Task: estimate the r2SCAN+rVV10 result for trigonal SnAg<sub>2</sub>Rb<sub>3</sub>Cl<sub>9</sub> (P-3m1).
Answer: interband ε<sub>2</sub> at 3 eV 1.5 and interband ε<sub>2</sub> at 5 eV 1.4

Task: estimate the r2SCAN result for Sc2GaAl (Pmma).
Answer: interband ε<sub>2</sub> at 3 eV 14 and interband ε<sub>2</sub> at 5 eV 7.3

Q: What does r2SCAN give for orthorhombic Al<sub>3</sub>CuIr<sub>2</sub>Zr<sub>2</sub>Hf (Amm2)?
A: The interband ε<sub>2</sub> at 0.5 eV is 14, the interband ε<sub>2</sub> at 0.75 eV is 28, the interband ε<sub>2</sub> at 1 eV is 44, the interband ε<sub>2</sub> at 1.25 eV is 39, the interband ε<sub>2</sub> at 1.5 eV is 38 and the interband ε<sub>2</sub> at 2 eV is 23.

Task: estimate the r2SCAN result for monoclinic Cu<sub>2</sub>YSe<sub>3</sub> (C2/m).
Answer: interband ε<sub>2</sub> at 3 eV 6.7 and interband ε<sub>2</sub> at 5 eV 5.6